Simulation summary

α-cristobalite SiO2(101) with 4.9 single silanols per nm², reaction O-Al(OH)(OiPr)* + H2O → O-Al(OH)2* + iPrOH (co-reactant's ligand exchange; following O-H* + AlMe2(OiPr) → O-AlMe(OiPr)* + CH4 and then O-AlMe(OiPr)* + H2O → O-Al(OH)(OiPr)* + CH4; the grafted Al is bonded to one O and one OH of the surface), 1.63 nm² cell; r2SCAN+rVV10; lower limit of the transition-state imaginary vibrational frequency: 584 cm⁻¹